DFT results

At the PBEsol level, Ti4Pd4Au3 (I4/mmm) shows a formation energy of -0.6 eV/atom.